Simulation summary

| crystal | system | functional | remark | shortest nonbonded distance from adsorbate Hf to surface O [Å] | largest change in Hf-N bond length on adsorption [Å] |
|---|---|---|---|---|---|
| Hf(NEtMe)4 adsorbed on α-quartz SiO2(0001) with 9.7 geminal silanols per nm² | molecular adsorption, coverage 0.70 nm⁻² | r2SCAN+rVV10 | at best metastable, as a reacted form is lower in r2SCAN+rVV10 | 3.64 | 0.011 |